Computed values

B2GP-PLYP-D3(BJ)//ωB97X-D3(BJ) predicts that the gas-phase dissociative ionization e⁻ + Sn(nBu)Cl3 → SnCl3 + nBu⁺ (rearranged) + 2 e⁻ (remark: not checked against measurements) has a thermochemical threshold E<sub>th</sub>(0 K) of 9.90 eV.
DFT-r2SCAN gives an O atom (bonded to 2 In and 1 Zn; 3.19 Å from the defect) at interstitial H (charge -1; as H on metal; nearest metals Ga at 1.5 Å, Zn at 2.7 Å, Ga at 2.8 Å, Ga at 3.0 Å and In at 3.0 Å) in amorphous InGaZnO4 of low density (5.24 g/cm³) (remark: not checked against measurements; a learned potential made the glass; usually not the lowest form at this charge; without the cell's charged background, about 0.2 eV higher per unit of positive charge; with the core hole its sign may differ) an initial-state O 1s binding energy relative to the average for oxygen in the defect-free film of -0.63 eV and a change in the atom's initial-state O 1s binding energy on introducing the defect of -0.16 eV.